Computed values

formula	space group	system	theory	remark	result
Ta2IrAl3	P63/mmc	-	optB88-vdW	doubtful: it includes the strain energy of another functional's geometry	formation energy per atom -0.5 eV/atom
SrSc2HfO6	R-3, #148	-	GGA-PBEsol	doubtful	m_e* 1.51 m_e
WMo5N3	P3m1	+3% biaxial strain in the (0001) plane, other dimensions held	HSE	-	DOS within ~0.2 eV of E_F 0.417 states/eV per atom; total energy per atom referenced to zero strain 50.54 meV/atom; average in-plane stress (tensile positive) 21.33 GPa
Sr2Co3O5	Immm, #71	-	MACE-MPA-0 (machine-learned potential)	-	volume per atom 13 A^3/atom
Ti3Nb3Pb2	R32, #155	-	WC	-	net magnetic moment μ 0.0 μB per atom
FeCo9Pt2	P3m1, #156	(11-20)-plane biaxial strain: +3%	GGA-PBEsol	-	net magnetic moment μ 1.6 μB per atom
BaVSSe2	Amm2, #38	moments aligned ferromagnetically	vdW-DF-cx	-	net magnetic moment μ 0.2 μB per atom
Sc4BiSe3	Cmmm, #65	-	r²SCAN	-	volume per atom 22 A^3/atom
Ni4Sn3In	Cm, #8	-	SG4	-	volume per atom 17 A^3/atom
PbGeSi4N8	I-4	+1.5% shear strain between [100] and [001]	HSE	-	theoretical minimum direct band gap 3.588 eV; total energy per atom referenced to zero strain 1.259 meV/atom; shearing stress (τ) 2.397 GPa
Ba2Sr2LiZn	Amm2	-	PET-OMat-S (machine-learned potential)	-	volume per atom 45 A^3/atom
InGa3Al4As8	R3m	-	GGA-PBEsol	-	theoretical minimum direct band gap 0.471 eV
Hf2InSi2	Immm, #71	-	GGA-PBEsol	-	DOS within ~0.2 eV of E_F 0.373 states/eV per atom
Ag2CoAl3	P4/mmm, #123	-	PBEsol+SOC	-	DOS within ~0.2 eV of E_F 0.336 states/eV per atom; maximum atom-resolved spin moment 0.641 Bohr magnetons; maximum absolute site-resolved orbital moment m_orb 0.026 Bohr magnetons
CdCr2GeO6	R3, #146	-	mTASK	-	m_e* 1.15 m_e
Pd6Si	P4/mmm, #123	-	r²SCAN	-	volume per atom 15 A^3/atom